Simulation summary

crystal  system  functional  remark  result
Mo native oxide (a-MoO3 model, OH density 4.1 nm⁻²) versus a-SiO2 (OH density 4.1 nm⁻²)  initial uptake of HfCl4 after the inhibitor butylphosphonic acid (100 Pa; a layer with a one-molecule gap in each cell wherever it stays), P_prec = 10 Pa  transition-state theory on HSE06-D3(BJ)//r²SCAN+rVV10 (no better than guessing on published processes)  r2SCAN+rVV10 missed its lab check on sticking probabilities; first steps on ideal surfaces, not a film's selectivity; one patch of a glass that a learned potential made; the slab has a lower form; this approach missed its lab check on selectivity; uptake on SiO2 may be too high; uptake on oxidised Mo is rough  log₁₀(r(oxidised Mo)/r(SiO2)), T = 150 °C 0.0; log₁₀(r(oxidised Mo)/r(SiO2)), T = 250 °C 0.0; log₁₀(r(oxidised Mo)/r(SiO2)), T = 350 °C 0.0
amorphous SiO2 with 4.1 OH per nm²  reaction O-H* + O-SiH2(NHtBu)* → (O)2SiH2* + tBuNH2 (later ligand exchange; following O-H* + SiH2(NHtBu)2 → O-SiH2(NHtBu)* + tBuNH2; the grafted Si is bonded to one O of the surface), 1.45 nm² cell  ωB97M-V//r²SCAN+rVV10 with a CCSD(T) cluster correction  not checked against measurements; may be largely strain; one patch of a glass that a learned potential made  reaction energy to the separated products 0.78 eV; energy change of reaction up to the adsorbed products 0.10 eV; energy of desorption of the gaseous product 0.68 eV